Calculated properties

At the DFT-r2SCAN level, the (110) surface plane of tetragonal Cd1 S2 Zn1 (#122) (7.9 Å film) shows a CBM depth below vacuum of 3.84 eV.
According to DFT-HSE06, the (100) surface of Hg3STe2 (Cmc21) (13.4 Å film) has a CBM depth below vacuum of 4.42 eV.